First-principles data

r²SCAN+rVV10//rev-vdW-DF2 run on reaction Rh(hfac)(CO)2* → Rh(CF3C(O)CC(CF3)O)(CO)2* + H* on Rh(100), hfac: hexafluoroacetylacetonate (remark: the same calculation in rev-vdW-DF2 missed its lab check) finished: forward barrier Ea,fwd, referenced to the adsorbed reactant = 1.20 eV, transition-state energy relative to the gas-phase reactant = -4.00 eV
rev-vdW-DF2 run on dissociation of adsorbed IrF5 into adsorbed IrF4 and F on Ir(100) (remark: this method missed its lab check) finished: forward barrier Ea,fwd, referenced to the adsorbed reactant = 0.45 eV
rev-vdW-DF2 run on reaction HCOOH* → HCO* + OH* on Ru(0001) precovered with 1.3 cod per nm², 1.59 nm² cell, cod: 1,5-cyclooctadiene (remark: this method missed its lab check on clean surfaces' barriers) finished: forward barrier Ea,fwd, referenced to the adsorbed reactant = 0.15 eV, activation energy of the reverse reaction from the separately adsorbed products = 0.66 eV
rev-vdW-DF2 run on the reaction MoO2Br2* → MoO2Br* + Br* on Mo(321) precovered with 10.8 H per nm², 1.11 nm² cell (remark: this method missed its lab check on clean surfaces' barriers; it may split as it lands; a ligand has nearly left the adsorbed molecule; the layer rearranges into a higher form than its reference, and a lower one may exist) finished: forward barrier Ea,fwd, referenced to the adsorbed reactant = 0.15 eV